DFT (PBEsol) gives Ga₂Nb₂C (space group R3̄m, no. 166) an intrinsic resistivity at 300 K of 53.6 μΩ-cm.
r2SCAN meta-GGA predicts that lithium molybdate (space group I4̄, no. 82) has a calculated density of 3.10 g/cm3, an energy relative to competing phases of 53 meV per atom and an E_coh of 5.15 eV per atom. Experiment gives Li2MoO4 (R-3) a density of 3.03 g/cm³ (single crystal).
r2SCAN meta-GGA gives Li₅S₂Br (space group P3m1, no. 156) a calculated density of 2.07 g/cm3, an energy relative to competing phases of 35 meV per atom and an E_coh of 3.42 eV per atom.
r2SCAN, of the electrons alone, at long wavelengths gives PdRb₂As₂ (space group Cmcm, no. 63) a birefringence δ of 0.620 and an index of refraction (n) of 2.626.